First-principles data

Crystal  Symmetry  Theory  Bulk elastic modulus [GPa]
AuLi₃  Fm3̄m, cubic  GGA-PBEsol  37